According to MS1, a Rh substitutional on Co (RhCo) in SrIrCoSi2 (strontium iridium cobalt silicide) in I-4m2, #119 (1 in 5) has a density of states within about 0.4 eV of the Fermi level of 0.306 states/eV per atom.
According to GGA-PBEsol, a Fe substitutional on Ga (FeGa) (site 3 of 8) in Ga8N3P3Sb2 in Cm, #8 (12.5% Fe) has a density of states within about 0.4 eV of the Fermi level of 0.268 states/eV per atom, a spin polarisation near the Fermi level of -51.67 %, a net spin moment of the cell of 3.141 μB and a largest spin moment on one atom of 2.661 μB.
According to OFR2, neutral antisite La on the Fe sublattice (LaFe) in La2Ru3Fe intermetallic in R-3m, #166 (24-atom cell) has a density of states within about 0.4 eV of the Fermi level of 1.073 states/eV per atom, a spin polarisation near the Fermi level of -12.91 %, a net spin moment of the cell of 7.887 μB and a largest spin moment on one atom of 2.397 μB.
According to DFT-LDA, Nb5Fe4Si4 in I4/m has a density of states within about 0.4 eV of the Fermi level of 0.700 states/eV per atom.